First-principles data

* K4ReO5 (space group I4): r²SCAN number of electrons in occupied 3p states per K atom 5.9, band center ε_3p − E<sub>VBM</sub> of occupied K states -15.08 eV, number of electrons in occupied 5d states per Re atom 4.1, band center ε_5d − E<sub>VBM</sub> of occupied Re states -6.48 eV, number of electrons in occupied 2p states per O atom 5.0, band center ε_2p − E<sub>VBM</sub> of occupied O states -4.65 eV
* K<sub>3</sub>AgMn<sub>2</sub>Cl<sub>8</sub> (space group P-3m1): HSE06 computed bandgap 4.2 eV
* Ca<sub>2</sub>ZnSi<sub>2</sub> (space group C2/m): r²SCAN elastic modulus c<sub>46</sub> -9.8 GPa
* YMg<sub>8</sub>Ag<sub>4</sub> (space group I4/mmm): r²SCAN interband ε<sub>2</sub> at 0.5 eV 145, interband ε<sub>2</sub> at 0.75 eV 58, interband ε<sub>2</sub> at 1 eV 32, interband ε<sub>2</sub> at 1.25 eV 19, interband ε<sub>2</sub> at 1.5 eV 12, interband ε<sub>2</sub> at 2 eV 11